Formula	Symmetry	Theory	Elongation of the Wulff shape	Equilibrium crystal shape (ECS) flatness	Area fraction of the dominant facet family in the Wulff shape [%]	Surface energy weighted by Wulff facet area fractions [J/m^2]	Energy of formation for a particle 5 nanometres in size [eV per atom]	Sphericity of the Wulff shape
Y2BiO2	I4/mmm	r2SCAN+rVV10	1	1.05	39	1.045	-2.821	0.92
Zr2Al3	Fdd2	DFT-r2SCAN	1.04	1.03	27	1.881	-0.303	0.97
Bi3O3S	R-3	r2SCAN+rVV10	1.19	1	34	0.381	-0.919	0.93
xenotime-type DyAsO4	-	DFT-r2SCAN	1.72	1	63	0.87	-2.524	0.843